DFT results

With r2SCAN, we obtain for Ag in an interstitial position in monoclinic hafnium oxide (in its lowest form at each charge) (remark: the supercell may bias an open shell's anisotropy; not checked against measurements) a rate of change of the formation energy with equibiaxial tensile strain in (001), charge +2, Fermi level at the top of the valence band of -173 meV/% and a dE_f/dε (uniaxial stress ∥ [100], tensile ε > 0, q = +2, E$_{F}$ = E$_{VBM}$) of -43 meV/%.